formula & symmetry & system & theory & remark & net magnetization [Bohr magnetons per atom] \\
\hline
silver & - & thin (001)-oriented layer, about 10 Å thick, with Fe for the outermost Ag & DFT (PBE) & - & 1.2 \\
Cr$_{3}$Se$_{4}$ (001) & #12 & 11.2 Å film & DFT-LDA & - & 1.4 \\
TaVCaSrO$_{6}$ & #47 & - & DFT (PBEsol) & - & 0.2 \\
cobalt aluminide & #166 & - & DFT (PBEsol) & - & 0.3 \\
molysite (ferric chloride) & - & - & optB88-vdW & not the ground state & 1.2 \\
TiAu3 & I4/mmm & - & DFT (PBEsol) & - & 0.1 \\
Ti$_{2}$CoFe & #225 & - & DFT (PBEsol) & - & 0.2 \\
Mn3ReNi8In4 & Pm-3m & - & DFT (PBE) & - & 0.8 \\
MnFePdNi5 & Amm2 & - & LAK & - & 1.4 \\
GaMnNi$_{2}$ (100) & #139 & 3.7 Å film & DFT (r2SCAN) & - & 1.2 \\
CuCo & - & thin (11-20)-oriented layer, about 7 Å thick & DFT (PBEsol) & - & 0.8 \\
rutile MoO2 & P42/mnm & (100) surface, 4.7 Å film & optB88-vdW & doubtful: the cells may be in different spin or electronic states, so their differences needn't come from the stated change & 0.4 \\